Simulation summary

MoZr₅(001) in No. 12, top layer Zr, then Zr and Mo and, on the other side, top layer Zr, then Zr and Zr
functional: r2SCAN meta-GGA
average surface energy: 1.59 J/m2
average tensile surface stress (τ_11 + τ_22)/2: 1.3 N/m

MoY₂Te₃O₁₂ in No. 62
functional: r²SCAN+rVV10
calculated band gap of the monolayer: 3.66 eV
calculated monolayer direct band gap: 3.71 eV
calculated SOC-included band gap E_g of the monolayer: 3.65 eV

BeSiP2 in I-42d, self-trapped hole
functional: r2SCAN meta-GGA
remark: no self-trapped carrier was found
polaron binding energy: 0.00 eV

CdCu₂GeSe₂S₂ in No. 5, magnesium-for-copper substitution
functional: HSE06 hybrid DFT
charge-state transition level (+/0) referenced to the VBM: 1.19 eV
charge-state transition level (+/0) under the CBM: 0.01 eV

HfSiO4 in I41/amd, B on Si's site next to F on O's site
functional: HSE06 hybrid DFT
remark: shallow levels aren't counted
most positive stable net charge: 1 e
minimum stable charge: -2 e

GaGeTe in R-3m, Te vacancy
functional: r²SCAN+rVV10 with HSE06 band edges
charge-state transition level (0/-) referenced to the VBM: 0.47 eV
charge-state transition level (0/-) under the CBM: 0.43 eV
charge-state transition level (-/2-) referenced to the VBM: 0.53 eV
charge-state transition level (-/2-) under the CBM: 0.37 eV

Pt₃MgO₆ in No. 65, nitrogen-for-oxygen substitution, Wyckoff position 8p at (0.21, 0.37, 0)
functional: r²SCAN with HSE06 band edges
charge-state transition level (0/-) referenced to the VBM: 0.40 eV
charge-state transition level (0/-) under the CBM: 0.93 eV

CoBa₂F₆(001) in No. 139, top layer CoF₂, then F, from the bulk band edges
functional: r²SCAN+U
valence band maximum below the vacuum level: 5.3 eV